Formula, Case, Theory, Remark, Isotropic ⁷⁵As hyperfine coupling a [MHz], Axial ⁷⁵As hyperfine coupling b (A∥ = a + 2b) [MHz]
GaAs (gallium monoarsenide), "As–Sn defect pair (As(Ga)–Sn(Ga)), charge 0, spin 1/2, about Cs symmetry, nucleus: As with 3 Ga at 2.43 to 2.45 Å and 1 As at 2.51 Å, 2.51 Å from the atom with the most spin, mean of 2 alike", PBEsol on HSE06 geometries, the isotropic part lacks core polarization; in a test radical the isotropic part was over 25% off the all-electron value, 70.2, 21.7